DFT results

Formula; System; Theory; Mean distance to the nearest neighbour [Å]; Distance between the film's outermost nuclei [Å]; Shortest distance between two atoms [Å]
A7 Sb; (11-20) surface, 8.8 Å slab; PBE; 2.892; 6.346; 2.874
rock-salt BrNa; (001) surface, 14.8 Å slab; PBEsol; 2.940; 11.97; 2.903